Calculated properties

## ordered Cd₀.₅Zn₀.₅GeO₃ (R3̄)
DFT-HSE06 results
theoretical band gap: 3.82 eV

## Ba₂BiScO₆ (Fm3̄m), element: O
DFT-r2SCAN results
energy of a vacancy of O in a face: 0.22 eV

## AgInSiS₄ (I4̄), Al on the Si site (Al_Si)
the study of a defect (r2SCAN, along one configuration coordinate) results
width of the defect's emission band at half its height, at 300 K: 0.20 eV

## HgZr₃N₂ (P6̄m2)
DFT-r2SCAN results
volume: 15.5 Å³ per atom